Simulation summary

crystal  method  remark  minimum energy thermochemically required for the reaction at 0 K [eV]
gas-phase dissociative ionization e⁻ + BCl2(NHMe) → BCl(NHMe) + Cl⁺ + 2 e⁻  r2SCAN-D4//ωB97X-D3(BJ)  not checked against measurements  18.07
gas-phase dissociative ionization e⁻ + Ni(MeCp)(OH) → Ni(OH)⁺ + MeCp + 2 e⁻  r2SCAN-D4//ωB97X-D3(BJ)  not checked against measurements  11.92
electron-impact ion-pair formation from gas-phase MnH(CO)2 producing MnH(CO)⁻ and CO⁺  PBE0-D3(BJ)//ωB97X-D3(BJ)  not checked against measurements; a ground state's spin is unsure  14.13
electron-induced heterolytic cleavage GeFI3 → GeFI2⁺ + I⁻ in the gas phase  B2GP-PLYP-D3(BJ)//ωB97X-D3(BJ)  not checked against measurements  7.54
electron-induced heterolytic cleavage ZnH(CF3) → Zn(CF3)⁺ + H⁻ in the gas phase  B2GP-PLYP-D3(BJ)//ωB97X-D3(BJ)  not checked against measurements  10.97
gas-phase dissociative ionization e⁻ + Ga(tBu)2 → Ga(tBu) + tBu⁺ + 2 e⁻  r2SCAN-D4//ωB97X-D3(BJ)  not checked against measurements  7.74
dissociative electron attachment to gas-phase TiO(OH)2 producing TiO(OH)⁻ and OH  r2SCAN-D4//ωB97X-D3(BJ)  not checked against measurements; a ground state's spin is unsure  4.10
the gas-phase dissociative electron attachment e⁻ + V(NMe2)3 → V(NMe2)2⁻ + NMe2  ωB97M-V//ωB97X-D3(BJ)  not checked against measurements; a ground state's spin is unsure  2.72